Compound & Symmetry & Theory & Result \\
\hline
RuMg$_{3}$Y$_{4}$ & #123 & r2SCAN & magnetic polarization J 0.017 T; spin polarization at E$_{F}$ 12 % \\
Nb$_{6}$MnCs$_{2}$Cl$_{18}$ & #148 & r2SCAN+U & magnetic polarization J 0.089 T \\
Pt$_{3}$Rh$_{4}$Ni$_{2}$ & #12 & r2SCAN & magnetic polarization J 0.52 T; spin polarization at E$_{F}$ -16 % \\
UAgFrSe$_{3}$ & #63 & r2SCAN+rVV10 & magnetic polarization J 0.13 T \\
CoRhPd & Cmcm & r2SCAN & magnetic polarization J 1.00 T; spin polarization at E$_{F}$ -55 % \\
K4UNp3S8 & R-3m & r2SCAN+rVV10 & magnetic polarization J 0.41 T; spin polarization at E$_{F}$ 100 % \\
ZnNi$_{12}$Ti$_{3}$ & #123 & r2SCAN & magnetic polarization J 0.073 T; spin polarization at E$_{F}$ -63 % \\
Zr$_{3}$K$_{2}$Cl$_{9}$ & #12 & r2SCAN+rVV10 & magnetic polarization J 0.063 T \\